Computed values

compound, symmetry, case, theory, D(E) averaged from about 0.4 eV below to about 0.4 eV above EF [states/eV per atom]
SrRuAgP, P4/nmm, -, DFT-PBEsol, 0.416
Al4IrCaSi2, P4/mmm, "substitutional Ni on the Si site, 1-in-8 replacement", SG4, 0.284